We ran PBEsol + harmonic transition-state theory on rescaled r2SCAN geometries and vibrations on He hopping between interstitial positions in cubic Ta (Im-3m) (under 1 bar of He, as if the solution stayed dilute and no compound formed) (remark: not checked against measurements; rough, as the barrier is comparable to kT) and found that its log10 P (permeability in atoms/m/s, T = 100 °C) is -31.0, its log10 P (permeability in atoms/m/s, T = 400 °C) is -10.0 and its log10 P (permeability in atoms/m/s, T = 800 °C) is -0.2.

When Cl hopping between interstitial positions in trigonal tantalum carbide (Ta2C) (P-3m1) (at rest Cl takes a site of C and pushes that atom out, in the fastest direction, within the (001) plane, under 1 bar each of HCl and H2, as if the solution stayed dilute and no compound formed) is calculated with r2SCAN + harmonic transition-state theory (remark: not checked against measurements; the lowest interstitial has a host atom off its site, which may take a high barrier to reach; in the undisturbed crystal it would dissolve less, bind to vacancies more strongly and perhaps move faster; one saddle of the network is mostly a move of host atoms, with an assumed prefactor; one hop wasn't confirmed by a DFT saddle, so a barrier may be higher; reaching this path from the most stable site may cost more), the log10 P (permeability in atoms/m/s, T = 100 °C) is -91.5, the log10 P (permeability in atoms/m/s, T = 400 °C) is -43.3 and the log10 P (permeability in atoms/m/s, T = 800 °C) is -20.9.

When S hopping between interstitial positions in cubic Pt-Al compound PtAl2 (Fm-3m) (at rest S takes a site of Pt and pushes that atom out, under 1 bar of S2, as if the solution stayed dilute and no compound formed) is calculated with r2SCAN+rVV10 + harmonic transition-state theory on rescaled r2SCAN geometries and vibrations (remark: not checked against measurements; the lowest interstitial has a host atom off its site, which may take a high barrier to reach; in the undisturbed crystal it would dissolve less, bind to vacancies much more strongly and perhaps move faster; beyond the dilute limit, so only a formal value), the log10 P (permeability in atoms/m/s, T = 100 °C) is -1.1, the log10 P (permeability in atoms/m/s, T = 400 °C) is 7.3 and the log10 P (permeability in atoms/m/s, T = 800 °C) is 11.2.

When He migration by the interstitial mechanism in HfN (Fm-3m) (under 1 bar of He, as if the solution stayed dilute and no compound formed) is calculated with r2SCAN + harmonic transition-state theory (remark: not checked against measurements), the log10 P (permeability in atoms/m/s, T = 100 °C) is -58.4, the log10 P (permeability in atoms/m/s, T = 400 °C) is -25.2 and the log10 P (permeability in atoms/m/s, T = 800 °C) is -9.8.

When P hopping between interstitial positions in hexagonal niobium silicide (NbSi2) (P6222) (on the way P takes a site of Si and pushes that atom out, in the fastest direction, along [001], under 1 bar of P2, as if the solution stayed dilute and no compound formed) is calculated with r2SCAN+rVV10 + harmonic transition-state theory on rescaled r2SCAN geometries and vibrations (remark: not checked against measurements; one saddle of the network is mostly a move of host atoms, with an assumed prefactor), the log10 P (permeability in atoms/m/s, T = 100 °C) is -19.4, the log10 P (permeability in atoms/m/s, T = 400 °C) is -3.2 and the log10 P (permeability in atoms/m/s, T = 800 °C) is 4.4.

When C migration by the interstitial mechanism in Au (Fm-3m) (under 1 bar each of CH4 and H2, as if the solution stayed dilute and no compound formed) is calculated with RPBE + harmonic transition-state theory on rescaled r2SCAN geometries and vibrations (remark: the same calculation in r2SCAN missed its lab check on diffusivities), the log10 P (permeability in atoms/m/s, T = 100 °C) is -48.3, the log10 P (permeability in atoms/m/s, T = 400 °C) is -14.3 and the log10 P (permeability in atoms/m/s, T = 800 °C) is 1.8.

When He hopping between interstitial positions in cubic Ni-Al compound NiAl (Pm-3m) (under 1 bar of He, as if the solution stayed dilute and no compound formed) is calculated with r2SCAN+rVV10 + harmonic transition-state theory on rescaled r2SCAN geometries and vibrations (remark: not checked against measurements; rough, as the barrier is comparable to kT), the log10 P (permeability in atoms/m/s, T = 100 °C) is -52.2, the log10 P (permeability in atoms/m/s, T = 400 °C) is -21.5 and the log10 P (permeability in atoms/m/s, T = 800 °C) is -7.2.

When P hopping between interstitial positions in hexagonal tantalum nitride (TaN) (P-6m2) (at rest P takes a site of N and pushes that atom out, in the fastest direction, within the (001) plane, under 1 bar of P2, as if the solution stayed dilute and no compound formed) is calculated with r2SCAN+rVV10 + harmonic transition-state theory on rescaled r2SCAN geometries and vibrations (remark: not checked against measurements; the small cell strains the interstitial, raising its energy; the small cell strains the saddle, raising its energy; a lower path may have been missed), the log10 P (permeability in atoms/m/s, T = 100 °C) is -118.9, the log10 P (permeability in atoms/m/s, T = 400 °C) is -57.9 and the log10 P (permeability in atoms/m/s, T = 800 °C) is -29.7.

We ran PBEsol + harmonic transition-state theory on rescaled r2SCAN geometries and vibrations on F hopping between interstitial positions in hexagonal tantalum nitride (Ta5N6) (P63/mcm) (in the fastest direction, along [001], under 1 bar of F2, as if the solution stayed dilute and no compound formed) (remark: not checked against measurements; the real crystal is probably full of vacancies, unlike this ideal one; one saddle of the network is mostly a move of host atoms, with an assumed prefactor) and found that its log10 P (permeability in atoms/m/s, T = 100 °C) is -18.1, its log10 P (permeability in atoms/m/s, T = 400 °C) is -2.3 and its log10 P (permeability in atoms/m/s, T = 800 °C) is 5.1.

When Br hopping between interstitial positions in tetragonal Ti-Al compound TiAl3 (I4/mmm) (at rest Br takes a site of Al and pushes that atom out, in the fastest direction, within the (001) plane, under 1 bar of Br2, as if the solution stayed dilute and no compound formed) is calculated with r2SCAN + harmonic transition-state theory (remark: not checked against measurements; one saddle of the network is mostly a move of host atoms, with an assumed prefactor), the log10 P (permeability in atoms/m/s, T = 100 °C) is -61.5, the log10 P (permeability in atoms/m/s, T = 400 °C) is -26.4 and the log10 P (permeability in atoms/m/s, T = 800 °C) is -10.1.

We ran PBEsol + harmonic transition-state theory on rescaled r2SCAN geometries and vibrations on Cl hopping between interstitial positions in tetragonal titanium aluminum nitride (TiAlN2) (I41/amd) (at rest Cl takes a site of N and pushes that atom out, in the fastest direction, within the (001) plane, under 1 bar each of HCl and H2, as if the solution stayed dilute and no compound formed) (remark: not checked against measurements; the small cell strains the interstitial, raising its energy; the small cell strains the saddle, raising its energy; a lower path may have been missed) and found that its log10 P (permeability in atoms/m/s, T = 100 °C) is -140.2, its log10 P (permeability in atoms/m/s, T = 400 °C) is -70.4 and its log10 P (permeability in atoms/m/s, T = 800 °C) is -37.9.

We ran r2SCAN+rVV10 + harmonic transition-state theory on rescaled r2SCAN geometries and vibrations on B migration by the interstitial mechanism in TaSi2 (P6222) (in the fastest direction, within the (001) plane, under 1 bar each of B2H6 and H2, as if the solution stayed dilute and no compound formed) (remark: not checked against measurements) and found that its log10 P (permeability in atoms/m/s, T = 100 °C) is -19.3, its log10 P (permeability in atoms/m/s, T = 400 °C) is 1.7 and its log10 P (permeability in atoms/m/s, T = 800 °C) is 11.5.

When B hopping between interstitial positions in cubic Fe (Im-3m) (ferromagnetic, under 1 bar each of B2H6 and H2, as if the solution stayed dilute and no compound formed) is calculated with r2SCAN + harmonic transition-state theory on rescaled RPBE geometries and vibrations (remark: the same calculation in RPBE missed its lab check on diffusivities; this functional tends to overestimate metals' moments), the log10 P (permeability in atoms/m/s, T = 100 °C) is 9.4.

When C hopping between interstitial positions in orthorhombic rhodium silicide (RhSi) (Pnma) (in the fastest direction, along [100], under 1 bar each of CH4 and H2, as if the solution stayed dilute and no compound formed) is calculated with PBEsol + harmonic transition-state theory on rescaled r2SCAN geometries and vibrations (remark: not checked against measurements), the log10 P (permeability in atoms/m/s, T = 100 °C) is -44.5, the log10 P (permeability in atoms/m/s, T = 400 °C) is -12.3 and the log10 P (permeability in atoms/m/s, T = 800 °C) is 2.9.

We ran RPBE + harmonic transition-state theory on rescaled r2SCAN geometries and vibrations on Cl hopping between interstitial positions in cubic Ni-Al compound Ni3Al (Pm-3m) (under 1 bar each of HCl and H2, as if the solution stayed dilute and no compound formed) (remark: not checked against measurements; run without spin, though r2SCAN would give the crystal moments; the small cell strains the interstitial, raising its energy; the small cell strains the saddle, raising its energy) and found that its log10 P (permeability in atoms/m/s, T = 100 °C) is -64.0, its log10 P (permeability in atoms/m/s, T = 400 °C) is -27.6 and its log10 P (permeability in atoms/m/s, T = 800 °C) is -10.7.

When O migration by the interstitial mechanism in Ti2AlN (P63/mmc) (in the fastest direction, within the (001) plane, under 1 bar of O2, as if the solution stayed dilute and no compound formed) is calculated with r2SCAN + harmonic transition-state theory (remark: not checked against measurements; one saddle of the network is mostly a move of host atoms, with an assumed prefactor; beyond the dilute limit, so only a formal value), the log10 P (permeability in atoms/m/s, T = 100 °C) is 45.8, the log10 P (permeability in atoms/m/s, T = 400 °C) is 33.3 and the log10 P (permeability in atoms/m/s, T = 800 °C) is 27.6.

We ran RPBE + harmonic transition-state theory on rescaled r2SCAN geometries and vibrations on O migration by the interstitial mechanism in ZrSi2 (Cmcm) (in the fastest direction, along [100], under 1 bar of O2, as if the solution stayed dilute and no compound formed) (remark: not checked against measurements; an unconverged hop may be higher; beyond the dilute limit, so only a formal value) and found that its log10 P (permeability in atoms/m/s, T = 100 °C) is 20.0, its log10 P (permeability in atoms/m/s, T = 400 °C) is 19.0 and its log10 P (permeability in atoms/m/s, T = 800 °C) is 18.6.

We ran RPBE + harmonic transition-state theory on rescaled r2SCAN geometries and vibrations on O migration by the interstitial mechanism in NbN (P-6m2) (in the fastest direction, along [001], under 1 bar each of H2O and H2, as if the solution stayed dilute and no compound formed) (remark: not checked against measurements; a lower path may have been missed) and found that its log10 P (permeability in atoms/m/s, T = 100 °C) is -59.4, its log10 P (permeability in atoms/m/s, T = 400 °C) is -23.9 and its log10 P (permeability in atoms/m/s, T = 800 °C) is -7.3.

When Cl hopping between interstitial positions in tetragonal molybdenum silicide (MoSi2) (I4/mmm) (on the way Cl takes a site of Si and pushes that atom out, in the fastest direction, within the (001) plane, under 1 bar of Cl2, as if the solution stayed dilute and no compound formed) is calculated with RPBE + harmonic transition-state theory on rescaled r2SCAN geometries and vibrations (remark: not checked against measurements; one saddle of the network is mostly a move of host atoms, with an assumed prefactor), the log10 P (permeability in atoms/m/s, T = 100 °C) is -108.2, the log10 P (permeability in atoms/m/s, T = 400 °C) is -52.0 and the log10 P (permeability in atoms/m/s, T = 800 °C) is -25.9.

When Br hopping between interstitial positions in cubic Al (Fm-3m) (under 1 bar each of HBr and H2, as if the solution stayed dilute and no compound formed) is calculated with r2SCAN + harmonic transition-state theory (remark: not checked against measurements; the small cell strains the interstitial, raising its energy; the small cell strains the saddle, raising its energy; the barrier differs much at the rougher settings that chose the path), the log10 P (permeability in atoms/m/s, T = 100 °C) is -61.0, the log10 P (permeability in atoms/m/s, T = 400 °C) is -26.0 and the log10 P (permeability in atoms/m/s, T = 800 °C) is -9.6.

When P hopping between interstitial positions in cubic Rh-Al compound RhAl (Pm-3m) (under 1 bar of P2, as if the solution stayed dilute and no compound formed) is calculated with r2SCAN + harmonic transition-state theory (remark: not checked against measurements; the small cell strains the interstitial, raising its energy; the small cell strains the saddle, raising its energy), the log10 P (permeability in atoms/m/s, T = 100 °C) is -57.0, the log10 P (permeability in atoms/m/s, T = 400 °C) is -23.7 and the log10 P (permeability in atoms/m/s, T = 800 °C) is -8.2.

When N migration by the interstitial mechanism in Ti2AlC (P63/mmc) (in the fastest direction, within the (001) plane, under 1 bar of N2, as if the solution stayed dilute and no compound formed) is calculated with PBEsol + harmonic transition-state theory on rescaled r2SCAN geometries and vibrations (remark: not checked against measurements; reaching this path from the most stable site may cost more; beyond the dilute limit, so only a formal value), the log10 P (permeability in atoms/m/s, T = 100 °C) is 20.0, the log10 P (permeability in atoms/m/s, T = 400 °C) is 19.2 and the log10 P (permeability in atoms/m/s, T = 800 °C) is 18.9.

We ran r2SCAN + harmonic transition-state theory on rescaled RPBE geometries and vibrations on S migration by the interstitial mechanism in Co (Fm-3m) (ferromagnetic, under 1 bar of S2, as if the solution stayed dilute and no compound formed) (remark: not checked against measurements; this functional tends to overestimate metals' moments) and found that its log10 P (permeability in atoms/m/s, T = 100 °C) is -28.8, its log10 P (permeability in atoms/m/s, T = 400 °C) is -7.9 and its log10 P (permeability in atoms/m/s, T = 800 °C) is 1.9.

We ran r2SCAN + harmonic transition-state theory on C migration by the interstitial mechanism in V2N (P-31m) (on the way C takes a site of N and pushes that atom out, in the fastest direction, along [001], under 1 bar each of CH4 and H2, as if the solution stayed dilute and no compound formed) (remark: not checked against measurements; the lowest interstitial has a host atom off its site, which may take a high barrier to reach; in the undisturbed crystal it would dissolve less, bind to vacancies more strongly and perhaps move faster; one saddle of the network is mostly a move of host atoms, with an assumed prefactor) and found that its log10 P (permeability in atoms/m/s, T = 100 °C) is -19.1.

We ran PBEsol + harmonic transition-state theory on rescaled r2SCAN geometries and vibrations on N hopping between interstitial positions in cubic Ag (Fm-3m) (under 1 bar of N2, as if the solution stayed dilute and no compound formed) (remark: the same calculation in r2SCAN missed its lab check on diffusivities) and found that its log10 P (permeability in atoms/m/s, T = 100 °C) is -29.4, its log10 P (permeability in atoms/m/s, T = 400 °C) is -8.1 and its log10 P (permeability in atoms/m/s, T = 800 °C) is 1.8.

We ran r2SCAN+rVV10 + harmonic transition-state theory on rescaled r2SCAN geometries and vibrations on O hopping between interstitial positions in tetragonal Ti2CN (I41/amd) (at rest O takes a site of N and pushes that atom out, in the fastest direction, along [001], under 1 bar of O2, as if the solution stayed dilute and no compound formed) (remark: not checked against measurements; the lowest interstitial has a host atom off its site, which may take a high barrier to reach; in the undisturbed crystal it would dissolve less, bind to vacancies much more strongly and perhaps move faster; reaching this path from the most stable site may cost more) and found that its log10 P (permeability in atoms/m/s, T = 100 °C) is -15.8, its log10 P (permeability in atoms/m/s, T = 400 °C) is -1.0 and its log10 P (permeability in atoms/m/s, T = 800 °C) is 5.9.

We ran RPBE + harmonic transition-state theory on rescaled r2SCAN geometries and vibrations on F hopping between interstitial positions in cubic nickel silicide (NiSi2) (Fm-3m) (under 1 bar each of HF and H2, as if the solution stayed dilute and no compound formed) (remark: not checked against measurements) and found that its log10 P (permeability in atoms/m/s, T = 100 °C) is -28.9, its log10 P (permeability in atoms/m/s, T = 400 °C) is -7.9 and its log10 P (permeability in atoms/m/s, T = 800 °C) is 1.9.

When Br hopping between interstitial positions in tetragonal titanium nitride (Ti2N) (P42/mnm) (in the fastest direction, along [001], under 1 bar of Br2, as if the solution stayed dilute and no compound formed) is calculated with r2SCAN + harmonic transition-state theory (remark: not checked against measurements; the small cell strains the saddle, raising its energy; one saddle of the network is mostly a move of host atoms, with an assumed prefactor; rough, as the barrier is comparable to kT), the log10 P (permeability in atoms/m/s, T = 100 °C) is -37.2, the log10 P (permeability in atoms/m/s, T = 400 °C) is -13.2 and the log10 P (permeability in atoms/m/s, T = 800 °C) is -2.0.

When P hopping between interstitial positions in orthorhombic molybdenum nitride (MoN) (Pnma) (at rest P takes a site of N and pushes that atom out, in the fastest direction, along [001], under 1 bar each of PH3 and H2, as if the solution stayed dilute and no compound formed) is calculated with r2SCAN+rVV10 + harmonic transition-state theory on rescaled r2SCAN geometries and vibrations (remark: not checked against measurements; the defect's cell may have distorted, which slightly raises its energy; the small cell strains the interstitial, raising its energy; the small cell strains the saddle, raising its energy; one saddle of the network is mostly a move of host atoms, with an assumed prefactor; a lower path may have been missed; reaching this path from the most stable site may cost more), the log10 P (permeability in atoms/m/s, T = 100 °C) is -81.3, the log10 P (permeability in atoms/m/s, T = 400 °C) is -34.9 and the log10 P (permeability in atoms/m/s, T = 800 °C) is -13.3.

When S hopping between interstitial positions in orthorhombic molybdenum carbide (Mo2C) (Pbcn) (at rest S takes a site of C and pushes that atom out, in the fastest direction, along [001], under 1 bar of S2, as if the solution stayed dilute and no compound formed) is calculated with r2SCAN+rVV10 + harmonic transition-state theory on rescaled r2SCAN geometries and vibrations (remark: not checked against measurements; the lowest interstitial has a host atom off its site, which may take a high barrier to reach; in the undisturbed crystal it would dissolve less, bind to vacancies more strongly and perhaps move faster; one saddle of the network is mostly a move of host atoms, with an assumed prefactor; reaching this path from the most stable site may cost more), the log10 P (permeability in atoms/m/s, T = 100 °C) is -29.1, the log10 P (permeability in atoms/m/s, T = 400 °C) is -8.5 and the log10 P (permeability in atoms/m/s, T = 800 °C) is 1.1.

When F migration by the interstitial mechanism in VC (Fm-3m) (at rest F takes a site of C and pushes that atom out, under 1 bar each of HF and H2, as if the solution stayed dilute and no compound formed) is calculated with r2SCAN + harmonic transition-state theory (remark: not checked against measurements; run without spin, though r2SCAN would give the crystal moments; the small cell strains the saddle, raising its energy; a lower path may have been missed), the log10 P (permeability in atoms/m/s, T = 100 °C) is -71.4, the log10 P (permeability in atoms/m/s, T = 400 °C) is -31.1 and the log10 P (permeability in atoms/m/s, T = 800 °C) is -12.3.

We ran RPBE + harmonic transition-state theory on I migration by the interstitial mechanism in Ni (Fm-3m) (ferromagnetic, at rest I takes a site of Ni and pushes that atom out, under 1 bar each of HI and H2, as if the solution stayed dilute and no compound formed) (remark: not checked against measurements; the lowest interstitial has a host atom off its site, which may take a high barrier to reach; in the undisturbed crystal it would dissolve less, bind to vacancies more strongly and perhaps move faster; the small cell strains the interstitial, raising its energy; the small cell strains the saddle, raising its energy) and found that its log10 P (permeability in atoms/m/s, T = 100 °C) is -84.7, its log10 P (permeability in atoms/m/s, T = 400 °C) is -39.2 and its log10 P (permeability in atoms/m/s, T = 800 °C) is -18.0.